Computed values

PBE run on La4Zn8C4AsP3 [#107] (remark: doubtful) finished: density of states within about 0.4 eV of the Fermi energy = 0.144 states/eV per atom
r2SCAN run on Si5C3Ge2 [Cm], neutral C vacancy (site 3 of 3), 30-atom cell, from the pure elements (remark: doubtful) finished: E_form = -0.88 eV
PBE+D3 run on GaIn4AlSe6, two-dimensional crystal finished: computed band gap E_g = 1.64 eV
r2SCAN run on ordered Zr0.5Ti0.5Si [#11], (010)-oriented surface, 7.4 Å thin film (remark: doubtful: it includes the strain energy of another functional's geometry) finished: E_surf = 1.89 J m-2
PBE run on TiMoAl6 [C2/m], (010) surface, 9.5 Å film finished: mean nearest-neighbour distance = 2.669 Å, film thickness measured between the outermost atomic centers = 7.745 Å, minimum distance between any two atoms = 2.554 Å
PET-OMat-S (machine-learned potential) run on Na6SiTe [P-6m2], (11-20) surface, 5.3 Å film finished: E_surf = 0.19 J m-2
MACE-MPA-0 (machine-learned potential) run on CuSe2 (copper diselenide) [#205], (001)-oriented surface, 6.0 Å thin film finished: E_surf = 0.12 J m-2
PBEsol run on FeCoNi [P3m1], (11-20) surface, 4.9 Å film finished: work function Φ = 4.40 eV
LDA run on GaAuTe2 [#156], (11-20)-oriented surface, 4.4 Å thin film finished: conduction band minimum below the vacuum level = 4.14 eV
r2SCAN+rVV10 run on BiSbS3 [#160], two-dimensional crystal, 3L (remark: doubtful) finished: ionization potential = 5.79 eV
PBE run on NiCu2Al3 [P2/m], neutral Al vacancy (next to 6 Cu and 2 Ni), 24-atom cell, from the pure elements finished: E_form = 0.96 eV
PBE run on SnSi2Ge3 [#44], (010)-oriented surface, 18.2-Å-thick slab passivated with hydrogen (remark: doubtful: it includes the strain energy of another functional's geometry) finished: E_surf with the bulk solid and H2 molecules as reference states = 0.243 J m-2
PBEsol run on BiSnSbTe4, two-dimensional crystal finished: conduction band minimum below the vacuum level = 4.42 eV
PBE run on CoNi3HfZrSi4 [P2] (remark: doubtful: it includes the strain energy of another functional's geometry) finished: excess enthalpy over a mechanical mixture of Cmmm Co4HfZrSi4 and Cmmm Ni4HfZrSi4 = 6.756 meV/atom
PBE+D3(BJ) run on ordered MoS0.75Se0.5Te0.75 [#156], Sb_{Se} (site 2 of 2), x_Sb = 16.7% finished: lattice parameter along the a axis = 3.310 Å, cell length c = 25.50 Å, average nearest-neighbor distance at the 3-coordinate dopant site = 2.707 Å, per-atom volume change ΔV/V_0 = -0.113 %
PBE run on CdNiPt2 [#12], (010)-oriented surface, 6.9 Å thin film finished: work function Φ = 4.45 eV